Task: estimate the r²SCAN result for Hf2CuAl9 (space group P4/mmm).
Answer: density 5.71 g/cm3, energy relative to competing phases 74 meV atom⁻¹, energy of cohesion 4.35 eV/atom and DOS at the Fermi level 0.42 per eV per atom

Task: estimate the r²SCAN result for Zr9S2 (space group I41/amd).
Answer: density 6.35 g/cm3, energy relative to competing phases -6 meV atom⁻¹, energy of cohesion 5.88 eV/atom and DOS at the Fermi level 0.93 per eV per atom

Task: estimate the r²SCAN result for LuYAl2O6 (space group Pmn21).
Answer: density 6.82 g/cm3, energy relative to competing phases 8 meV atom⁻¹ and energy of cohesion 6.87 eV/atom

Q: What does r²SCAN give for V2O5 (space group Cc)?
A: The density is 3.21 g/cm3, the energy relative to competing phases is 15 meV atom⁻¹ and the energy of cohesion is 5.83 eV/atom.
When V2O5 (orthorhombic, Pmmn) is measured, the cohesive energy is 3802 kJ/mol, or 5.629 eV per atom (atomization energy at 0 K). When V2O5 (rhombic, Pmmn) is measured, the density is 3.357 g/cm³ (291 K).

Task: estimate the r2SCAN+rVV10 result for K3SbO4 (space group P2/c).
Answer: density 3.96 g/cm3, energy relative to competing phases 25 meV atom⁻¹ and energy of cohesion 3.88 eV/atom

Q: What does r2SCAN+rVV10 give for Na2Mg4GaAlTe8 (space group P1)?
A: The density is 3.88 g/cm3, the energy relative to competing phases is 39 meV atom⁻¹ and the energy of cohesion is 3.13 eV/atom.

Q: What does r²SCAN give for Ti2Ni3 (space group Cmcm)?
A: The density is 7.16 g/cm3, the energy relative to competing phases is 15 meV atom⁻¹, the energy of cohesion is 5.06 eV/atom and the DOS at the Fermi level is 0.66 per eV per atom.

Task: estimate the r2SCAN+rVV10 result for Cs2GaTaSe5 (space group C2).
Answer: density 5.32 g/cm3, energy relative to competing phases 19 meV atom⁻¹ and energy of cohesion 4.10 eV/atom

Task: estimate the r²SCAN result for Hf8B16H (space group P3m1).
Answer: density 11.11 g/cm3, energy of cohesion 7.05 eV/atom and DOS at the Fermi level 0.122 per eV per atom

Q: What does r²SCAN give for Mg3Hf5O13 (space group R-3)?
A: The density is 8.07 g/cm3, the energy relative to competing phases is 106 meV atom⁻¹ and the energy of cohesion is 6.98 eV/atom.

Task: estimate the r²SCAN result for Ti2MnFe3Ge2 (space group P-4m2).
Answer: density 8.05 g/cm3, energy relative to competing phases 171 meV atom⁻¹, energy of cohesion 4.53 eV/atom and DOS at the Fermi level 0.50 per eV per atom

Task: estimate the r²SCAN result for BaPbAl4O2(BO3)4 (space group P-1).
Answer: density 3.86 g/cm3 and energy of cohesion 6.33 eV/atom